First-principles data

According to r²SCAN, the (010) surface of YbCuGa3 [C2/m] (ending in YbCuGa3 over YbCuGa3) has a work function of 4.10 eV.
At the r²SCAN level, the (0001) MgCr$_3$S$_6$O$_{24}$ surface [R3] (terminated by Cr over 3 O, 3 O, 3 S, 3 O and MgO$_3$) shows a work function of 7.57 eV.
At the r²SCAN level, the (100) surface of MnP-type FeAs [Pnma] (ending in 2 Fe over As) shows a work function of 4.12 eV.
According to r²SCAN, the (001) Al$_8$PdY$_2$ surface [P4/mmm] (terminated by 2 Al over Y) has a work function of 4.38 eV.
According to r2SCAN+rVV10, the (110) CdCu$_2$GeTe$_4$ surface [I-42m] (terminated by Te over 2 Cu) has a work function of 5.27 eV.
According to r²SCAN, the (010) MnTiSi$_2$ surface [Pbam] (terminated by 2 Ti over 2 Si) has a work function of 3.56 eV.
At the r²SCAN level, the (101) Al$_3$Ru$_4$Ti surface [I4/mmm] (terminated by half a layer of Ru over Al, Ru, Al, Ru and Al) shows a work function of 4.62 eV.
According to r²SCAN, the (001) PtU$_2$C$_2$ surface [I4/mmm] (terminated by half a layer of Pt over U) has a work function of 4.08 eV.
According to r²SCAN, the (101) Pd$_4$S surface [P-42$_1$c] (terminated by half a layer of Pd over Pd and 2 Pd) has a work function of 4.72 eV.
At the r²SCAN level, the (001) Fe$_3$Cu$_2$Sr$_4$O$_8$Se$_2$ surface [I4/mmm] (terminated by half a layer of Cu over Se) shows a work function of 5.25 eV.
According to r²SCAN, the (0001) ScMn$_3$Ba$_4$O$_{12}$ surface [R-3m] (terminated by Mn over Ba) has a work function of 3.79 eV.
According to r²SCAN, the (001) SnGa$_3$Rh$_2$Ca$_2$ surface [Cm] (terminated by Ga over Ca) has a work function of 4.01 eV.